| compound | space group | system | functional | IP [eV] | lab value |
|---|---|---|---|---|---|
| (111) CaCu2O4 surface | No. 53 | O-terminated, with Cu beneath, from the bulk band edges | HSE06 | 7.29 | - |
| (102) Te2O5 surface | No. 4 | terminated by O (out of TeO), with Te (out of TeO), O (out of 3 O), O (out of TeO), Te (out of TeO), 2 O (out of 3 O), O (out of TeO), Te (out of TeO) and 3 O beneath, from the bulk band edges | HSE06 | 8.30 | - |
| (010) Tutton's salt K2Fe(SO4)2·6H2O surface | - | O-terminated, with H beneath, from the bulk band edges | HSE06 | 5.19 | - |
| CuTi2O2(PO4)2 | P21/c | (100) surface, ending in half a plane of Cu over O, from the bulk band edges | r2SCAN | 7.31 | - |
| (01-12) ordered Ga0.5Al0.5F3 surface | No. 148 | F-terminated, with 2 F beneath, from the bulk band edges | HSE06 | 13.37 | - |
| (100) type-I clathrate Si surface | - | terminated by half a plane of Si, with 2 Si beneath, from the bulk band edges | r2SCAN | 5.59 | Si (diamond, Fd-3m): ionisation energy 5.3 eV (single crystal, (100) face, clean 2x1 reconstructed surface) |
| (110) YCuO3 surface | No. 62 | terminated by half a plane of O, with half a plane of O and Y beneath, from the bulk band edges | r2SCAN | 6.58 | - |
| (001) ordered Mg0.2Cd0.8Te surface | No. 119 | terminated by half a plane of Cd, with Te and Mg beneath, from the bulk band edges | r²SCAN+rVV10 | 5.53 | - |